Calculated properties

CaTiO₃ (calcium titanate) [R3c, #161] was studied in PBEsol, where its lowest optical phonon at the zone centre (negative if imaginary) equals 111.6 cm⁻¹, its mean electronic relative permittivity equals 5.773, its long-wavelength refractive index (mean over directions) equals 2.403 and its birefringence (extraordinary less ordinary index) equals -0.095. In experiments on CaTiO3 (Pnma), the electronic permittivity is 6 (300 K). In experiments on CaTiO3 (perovskite, Pnma), the refractive index is 2.34 (natural mineral) and the size of the birefringence is 0.017 (at 589 nm).
ordered Sn₀.₃Si₀.₇ [I4̄m2, #119] (-1.5% equibiaxial strain in (001)) was studied in r²SCAN, where its lowest optical phonon at the zone centre (negative if imaginary) equals 34.94 cm⁻¹.
Within PBEsol, ordered Sn₀.₁₂₅Si₀.₈₇₅ [R3, #146] (remark: metallic, and in good metals electrons carry most of the heat; the lattice part leaves out scattering by electrons, so may be too high) is found to have a lowest optical phonon at the zone centre (negative if imaginary) of 83.51 cm⁻¹, a mean lattice thermal conductivity at 300 K of 6.507 W/(m K), a lattice thermal conductivity across the c axis at 300 K of 5.359 W/(m K), a lattice thermal conductivity along the c axis at 300 K of 8.801 W/(m K) and a mean lattice thermal conductivity at 300 K with a single isotope of each element of 6.624 W/(m K).
IrMg₂Si₂ [P4/mbm, #127] was studied in HSE06, where its lowest optical phonon at the zone centre (negative if imaginary) equals 50.12 cm⁻¹.